Simulation summary

HSE06 on r²SCAN+rVV10 geometries gives the 8-formula-unit CaTiO3 perovskite supercell with 1 Hf substituted for Ti (at equilibrium lattice parameters) (remark: not checked against measurements) an E_form from 0.875 perovskite-type CaTiO3 and 0.125 perovskite-type CaHfO3 of 32.4 meV per formula unit.